DFT results

When orthorhombic platinum disulfide (PtS2) (space group Pnma) is calculated with DFT-r2SCAN, the number of electrons in occupied 5d states per Pt atom is 8.2, the mean energy of the filled platinum 5d states measured from the valence band edge is -4.40 eV, the number of electrons in occupied 3p states per S atom is 4.4 and the mean energy of the filled sulfur 3p states measured from the valence band edge is -3.71 eV.
We ran r²SCAN+rVV10 on monoclinic C15H14AuCl2NS2 (space group C2/c) and found that its average Bader volume of N is 10.2 Å3, its average Bader volume of H is 6.7 Å3, its average Bader volume of Au is 20.4 Å3, its average Bader volume of C is 10.4 Å3, its average Bader volume of S is 23.9 Å3 and its average Bader volume of Cl is 31.5 Å3.
We ran DFT-r2SCAN on tetragonal LiRuTeO6 (space group P4_2nm) and found that its largest sphere-integrated spin magnetic moment is 1.49 μB and its energy of the lowest competing magnetic order relative to the lowest altermagnetic order is -20 meV per magnetic atom.
We ran r²SCAN+U on orthorhombic Li2UCl5 (space group Pmmn) and found that its total magnetic moment per atom is 0.0 Bohr magnetons per atom.
We ran DFT-r2SCAN on monoclinic K3H5P4O14 (space group C2/c) and found that its elastic stiffness C46 is -2.1 GPa.
When triclinic Sr2InS4 (space group P-1) is calculated with r²SCAN+rVV10, the effective mass of electrons is 0.81 m_0.
We ran DFT-r2SCAN on CeZnAsN (space group R-3m) and found that its effective mass of electrons is 3.80 m_0.
When orthorhombic Sr2ZnRhO5 (space group Cmc2_1) is calculated with DFT-r2SCAN, the DOS effective mass md* of the conduction band is 6.5 m_0, the CB effective density of states at 300 K is 4.1e+20 per cm³, the ΔE to next CB (same spin) is 0.00 eV, the separation between Ec↑ and Ec↓ is 1.15 eV, the mh* is 3.2 m_0 and the DOS effective mass m*_DOS (holes) is 2.2 m_0.
We ran DFT-r2SCAN on hexagonal Zr4GaC2As (space group P-6m2) and found that its free-carrier plasma energy without interband screening is 3.97 eV, its smallest principal value of unscreened ħω_p is 2.08 eV, its ħω of the lowest plasmon is 18.68 eV, its solar absorptance of an opaque sample is 50 %, its luminous transmittance of a 10 nm thick film is 30 % and its width of the hyperbolic region is 0.00 eV.
We ran DFT-r2SCAN on orthorhombic PbP6N12H4 (space group Fmm2) and found that its principal EFG component Vzz at the Pb site is -14.6 ×10²¹ V/m², its (Vxx − Vyy)/Vzz at the Pb site is 0.27, its principal EFG component Vzz at the H site is 3.38 ×10²¹ V/m², its (Vxx − Vyy)/Vzz at the H site is 0.17, its unsigned quadrupole coupling constant (QCC) of H is 0.233 MHz and its highest-frequency H NQR line is 0.185 MHz.
When orthorhombic RuRh2Pt2 (space group Immm) is calculated with DFT-r2SCAN, the elastic stiffness C44 is 178 GPa, the elastic stiffness C55 is 103 GPa and the elastic stiffness C66 is 171 GPa.
When tetragonal LaPd4Se2 (space group P4_2/mnm) is calculated with DFT-r2SCAN, the intensity reflection coefficient at 450 nm is 42 %, the intensity reflection coefficient at 550 nm is 48 %, the intensity reflection coefficient at 633 nm is 52 % and the intensity reflection coefficient at 650 nm is 53 %.
We ran r²SCAN+rVV10 on Ba4Rh2AuZn (space group P-6m2) and found that its dNN(Rh–Au) is 2.61 angstrom, its dNN(Rh–Zn) is 2.61 angstrom, its dNN(Ba–Rh) is 3.32 angstrom and its dNN(Ba–Zn) is 3.32 angstrom.
When Ag2Zn9In (space group R-3m) is calculated with DFT-r2SCAN, the elastic stiffness C11 is 111 GPa, the elastic stiffness C12 is 83.4 GPa, the elastic stiffness C13 is 57.0 GPa, the elastic stiffness C33 is 139 GPa, the elastic stiffness C44 is 12.3 GPa and the elastic stiffness C14 is 1.3 GPa.
When trigonal CsNaNpBr6 (space group P-31c) is calculated with r²SCAN+rVV10 shifted to the HSE06 gap, the absorption threshold for vertical transitions at α = 1 μm⁻¹ is 3.30 eV, the calculated absorption threshold measured from the band-gap energy is 0.05 eV, the absorption threshold for vertical transitions at α = 10 μm⁻¹ is 3.94 eV, the absorption coefficient at 589 nm from direct transitions is 0.00 per μm and the maximum theoretical PV efficiency for a 0.5-micrometer-thick absorber (direct absorption only) is 0.8 %.
When cubic Pt2Zn3Al (space group Fd-3m) is calculated with DFT-r2SCAN, the mean atomic volume is 15 A^3/atom.